BaSi2O5 (C2/c, No. 15), interstitial oxygen (O_{i}); DD-RSH-CAM; (2+/+) defect level above the top of the valence band: 1.95 eV; (2+/+) defect level below the bottom of the conduction band: 7.17 eV; (+/0) defect level above the top of the valence band: 3.13 eV; (+/0) defect level below the bottom of the conduction band: 5.99 eV; (0/-) defect level above the top of the valence band: 5.01 eV; (0/-) defect level below the bottom of the conduction band: 4.12 eV